{"compound": "BaCsNbS4", "space_group": "No. 11", "method": "r²SCAN+rVV10", "46 component of the elastic stiffness tensor in Voigt notation [GPa]": -2.5}